NaCo2F6 [C2/m] | r2SCAN+U | Bader partial charge averaged over Na sites 0.92 e | Bader partial charge averaged over Co sites 1.79 e | Bader partial charge averaged over F sites -0.75 e
FeSb2O3Br2 [P-1] | r2SCAN+U+rVV10 | Bader partial charge averaged over Fe sites 1.43 e | Bader partial charge averaged over Sb sites 1.87 e | Bader partial charge averaged over O sites -1.31 e | Bader partial charge averaged over Br sites -0.63 e
Y6GeAs5 [C2/m] | r2SCAN | Bader partial charge averaged over Y sites 1.80 e | Bader partial charge averaged over Ge sites -1.81 e | Bader partial charge averaged over As sites -1.79 e
BaCa2CoF8 [P2/m] | r2SCAN+U | Bader partial charge averaged over Ba sites 1.69 e | Bader partial charge averaged over Ca sites 1.70 e | Bader partial charge averaged over Co sites 1.57 e | Bader partial charge averaged over F sites -0.83 e
Ca2Ni2Zn [C2/c] | r2SCAN | Bader partial charge averaged over Ca sites 1.28 e | Bader partial charge averaged over Ni sites -1.01 e | Bader partial charge averaged over Zn sites -0.53 e
Ir3Ga7 [Im-3m] | r2SCAN | Bader partial charge averaged over Ir sites -1.32 e | Bader partial charge averaged over Ga sites 0.57 e
Ag2In2SiS6 [Cc] | r2SCAN | Bader partial charge averaged over Ag sites 0.47 e | Bader partial charge averaged over In sites 1.35 e | Bader partial charge averaged over Si sites 2.71 e | Bader partial charge averaged over S sites -1.06 e
C3H8N4O2S [P2_1/c] | r2SCAN+rVV10 | Bader partial charge averaged over C sites 1.46 e | Bader partial charge averaged over H sites 0.45 e | Bader partial charge averaged over O sites -1.29 e | Bader partial charge averaged over N sites -1.34 e | Bader partial charge averaged over S sites -0.04 e
KHg2SeBr8 [P-1] | r2SCAN+rVV10 | Bader partial charge averaged over K sites 0.85 e | Bader partial charge averaged over Hg sites 0.71 e | Bader partial charge averaged over Se sites 0.70 e | Bader partial charge averaged over Br sites -0.37 e
MnGa2Br2Cl6 [C2/m] | r2SCAN+U+rVV10 | Bader partial charge averaged over Mn sites 1.46 e | Bader partial charge averaged over Ga sites 1.57 e | Bader partial charge averaged over Br sites -0.47 e | Bader partial charge averaged over Cl sites -0.61 e
In3TeSe3 [R-3] | r2SCAN+rVV10 | Bader partial charge averaged over In sites 0.95 e | Bader partial charge averaged over Te sites -0.64 e | Bader partial charge averaged over Se sites -0.74 e
KMgAuTe2 [Cmme] | r2SCAN+rVV10 | Bader partial charge averaged over K sites 0.84 e | Bader partial charge averaged over Mg sites 1.61 e | Bader partial charge averaged over Au sites -0.33 e | Bader partial charge averaged over Te sites -1.06 e
NaAcSe2 [R-3m] | r2SCAN+rVV10 | Bader partial charge averaged over Na sites 0.86 e | Bader partial charge averaged over Ac sites 1.99 e | Bader partial charge averaged over Se sites -1.43 e
RbC4N5 [P2_1/c] | r2SCAN | Bader partial charge averaged over Rb sites 0.91 e | Bader partial charge averaged over C sites 0.79 e | Bader partial charge averaged over N sites -0.81 e
CoTa4Te4 [Pbam] | r2SCAN+rVV10 | Bader partial charge averaged over Co sites -1.16 e | Bader partial charge averaged over Ta sites 1.03 e | Bader partial charge averaged over Te sites -0.74 e
Ni2PdSe6 [C2/m] | r2SCAN+rVV10 | Bader partial charge averaged over Ni sites 0.49 e | Bader partial charge averaged over Pd sites 0.26 e | Bader partial charge averaged over Se sites -0.21 e
CrCoIr2 [Amm2] | r2SCAN | Bader partial charge averaged over Cr sites 1.01 e | Bader partial charge averaged over Co sites 0.25 e | Bader partial charge averaged over Ir sites -0.63 e
Ba4Cu3Au [Pmm2] | r2SCAN | Bader partial charge averaged over Ba sites 1.04 e | Bader partial charge averaged over Cu sites -0.93 e | Bader partial charge averaged over Au sites -1.37 e
Cu4AgAu5 [P4/mmm] | r2SCAN | Bader partial charge averaged over Cu sites 0.37 e | Bader partial charge averaged over Ag sites 0.20 e | Bader partial charge averaged over Au sites -0.33 e
C6H24Ba2N2NiO24 [P-1] | r2SCAN+U+rVV10 | Bader partial charge averaged over Ba sites 1.71 e | Bader partial charge averaged over Ni sites 1.40 e | Bader partial charge averaged over C sites 1.13 e | Bader partial charge averaged over O sites -1.10 e | Bader partial charge averaged over N sites 0.89 e | Bader partial charge averaged over H sites 0.54 e
Zr6NiP2 [P-62m] | r2SCAN | Bader partial charge averaged over Zr sites 0.99 e | Bader partial charge averaged over Ni sites -2.01 e | Bader partial charge averaged over P sites -1.97 e
BaCaHg2F8 [I-4m2] | r2SCAN | Bader partial charge averaged over Ba sites 1.71 e | Bader partial charge averaged over Ca sites 1.71 e | Bader partial charge averaged over Hg sites 1.36 e | Bader partial charge averaged over F sites -0.77 e
LiOsO3 [R-3c] | r2SCAN | Bader partial charge averaged over Li sites 0.91 e | Bader partial charge averaged over Os sites 2.39 e | Bader partial charge averaged over O sites -1.10 e
CuHfTiS4 [Imma] | r2SCAN | Bader partial charge averaged over Cu sites 0.61 e | Bader partial charge averaged over Hf sites 2.19 e | Bader partial charge averaged over Ti sites 1.74 e | Bader partial charge averaged over S sites -1.14 e
CePtGa [Pnma] | r2SCAN | Bader partial charge averaged over Ce sites 1.49 e | Bader partial charge averaged over Pt sites -1.58 e | Bader partial charge averaged over Ga sites 0.09 e
Li4Zn(PO4)2 [P21/c] | r2SCAN | Bader partial charge averaged over Li sites 0.90 e | Bader partial charge averaged over Zn sites 1.38 e | Bader partial charge averaged over P sites 3.87 e | Bader partial charge averaged over O sites -1.59 e
LaPdSn2 [P21/m] | r2SCAN | Bader partial charge averaged over La sites 1.52 e | Bader partial charge averaged over Pd sites -1.03 e | Bader partial charge averaged over Sn sites -0.25 e
C12H18O5 [P-1] | r2SCAN+rVV10 | Bader partial charge averaged over C sites 0.30 e | Bader partial charge averaged over H sites 0.06 e | Bader partial charge averaged over O sites -0.95 e
elpasolite Rb2NaYF6 | r2SCAN | Bader partial charge averaged over Rb sites 0.91 e | Bader partial charge averaged over Na sites 0.90 e | Bader partial charge averaged over Y sites 2.34 e | Bader partial charge averaged over F sites -0.84 e
kieserite-type CoSeO4·H2O | r2SCAN+U | Bader partial charge averaged over Co sites 1.49 e | Bader partial charge averaged over H sites 0.65 e | Bader partial charge averaged over Se sites 2.99 e | Bader partial charge averaged over O sites -1.16 e
CaIrGeSi2 [I4mm] | r2SCAN | Bader partial charge averaged over Ca sites 1.41 e | Bader partial charge averaged over Ir sites -2.29 e | Bader partial charge averaged over Ge sites -0.48 e | Bader partial charge averaged over Si sites 0.68 e
In5Cl9 [R-3c] | r2SCAN+rVV10 | Bader partial charge averaged over In sites 1.20 e | Bader partial charge averaged over Cl sites -0.67 e